Computed values

With GGA-PBEsol, we obtain for the band of the umbrella of CH3 bonded to Si (one mode per cell) at the reacting site before the step SiH2CH3* → SiH* + CH4(g) (at two bonded surface atoms (Si-SiH2CH3 and Si-H)) on otherwise hydrogen-terminated Si(110) surface (in-plane cell area of 1.3 nm²) (remark: not checked against measurements) an infrared intensity per cell for polarization perpendicular to the surface of 3.9 km/mol. Calculations on the band of the bend of OH bonded to two Hf (the highest in wavenumber of 5 such; one mode per cell) at the reacting site after the step O-H* + HfI4 → O-HfI3* + HI on hydroxylated monoclinic HfO2(-111), with 2.3 terminal OH and 2.3 bridging OH per nm² (1.3 nm² cell) with GGA-PBEsol (remark: not checked against measurements; the product may have lower forms; rough, from few k-points) yield an in-plane infrared intensity Ix + Iy per cell of 160 km/mol. With rev-vdW-DF2, we obtain for the band of the Si-O stretch of OH bonded to Si (mixed with the bend of OH bonded to Si; motion of the slab's own bonds; 4 modes per cell) at the reacting site before the step O-H* + SiH2I2 → O-SiH2I* + HI on α-cristobalite SiO2(101) with 4.9 single silanols per nm² (1.6 nm² cell) (remark: not checked against measurements) an infrared intensity per cell for polarization perpendicular to the surface of 320 km/mol. With r²SCAN+rVV10, we obtain for the band of the rock of CH3 bonded to N (the 3rd highest in wavenumber of 4 such; one mode per cell) at the reacting site after the step N-H* + SiMe3(NMe2) → N-SiMe2(NMe2)* + CH4 on β-Si3N4(0001) with 6.0 NH2 and 6.0 NH per nm² (1.5 nm² cell) (remark: not checked against measurements; the product may have lower forms) an infrared intensity per cell for polarization perpendicular to the surface of 0.1 km/mol. Calculations on the band of the Si-H stretch of SiH bonded to three C (one mode per cell) at the reacting site before the step SiH3(g) + H* → SiH4(g) (at a surface Si atom) on H-covered 4H-SiC(0001) (in-plane cell area of 1.0 nm²) with GGA-PBEsol (remark: not checked against measurements; rough, from few k-points) yield an in-plane infrared intensity Ix + Iy per cell of 0.0 km/mol. With GGA-PBEsol, we obtain for the band of the C-H stretch of CH bonded to two C (the lower in wavenumber of 2 such; 2 modes per cell) at the reacting site after the step O-H* + Hf(MeCp)2Me(OMe) → O-Hf(MeCp)2(OMe)* + CH4 on hydroxylated α-Al2O3(0001), with 15.3 bridging OH per nm² (1.4 nm² cell) (remark: not checked against measurements; the product may have lower forms) an infrared intensity per cell for polarization perpendicular to the surface of 6.0 km/mol. With GGA-PBEsol, we obtain for the band of the umbrella of NH3 bonded to Al (3 modes per cell) on AlN(0001), with NH2 on three in four of the top Al atoms and NH3 on the rest (1.0 nm² cell) (remark: not checked against measurements; the slab has an unscreened polarization field) an infrared intensity per cell for polarization perpendicular to the surface of 93 km/mol. With rev-vdW-DF2, we obtain for the band of the antisymmetric Si-Cl stretch of Cl bonded to Si (one mode per cell) at the reacting site after the step SiH2Cl2(g) → SiHCl2* + H* (at the two atoms of one dimer (bare Si and bare Si)) on clean Si0.25Ge0.75(001)-2×1 (in-plane cell area of 2.5 nm²) (remark: not checked against measurements; the product may have lower forms) an infrared intensity per cell for polarization perpendicular to the surface of 0.2 km/mol. With rev-vdW-DF2, we obtain for the band of the bend of OH bonded to Ge (the lower in wavenumber of 2 such; one mode per cell) at the reacting site after the step O-H* + SiMe3(NMe2) → O-SiMe3* + HNMe2 on dimerized Ge(100)-(2×1) slab with one Ge–OH and one Ge–H bond per dimer (all Ge–OH on the same side of the row) (in-plane cell area of 1.3 nm²) (remark: not checked against measurements; the product may have lower forms) an infrared intensity per cell for polarization perpendicular to the surface of 25 km/mol. With rev-vdW-DF2, we obtain for the band of the symmetric Hf-Cl stretch of Cl bonded to Hf (one mode per cell) at the reacting site after the step HfCl4 → HfCl3* + Cl* on bare Al(111) surface (in-plane cell area of 1.1 nm²) (remark: not checked against measurements; the product may have lower forms) an infrared intensity per cell for polarization perpendicular to the surface of 13 km/mol. With GGA-PBEsol, we obtain for the band of the rock of SiH2 bonded to two Si (mixed with the wag of H bonded to two Si; motion of the slab's own bonds; the higher in wavenumber of 2 such; one mode per cell) at the reacting site after the step Si2H6(g) → Si2H5* + H* (at the two atoms of one dimer (bare Si and bare Si)) on clean Si0.75Ge0.25(001)-2×1 (2.4 nm² cell) (remark: not checked against measurements; the product may have lower forms) an infrared intensity per cell for polarization perpendicular to the surface of 1.3 km/mol. With r²SCAN+rVV10, we obtain for the band of the scissor of NH2 bonded to two Ru (one mode per cell) at the reacting site after the step NH3 → NH2* + H* (NH3 dissociates at a bond to H) on bare Ru(0001) surface (in-plane cell area of 1.0 nm²) (remark: not checked against measurements; the product may have lower forms) an infrared intensity per cell for polarization perpendicular to the surface of 30 km/mol.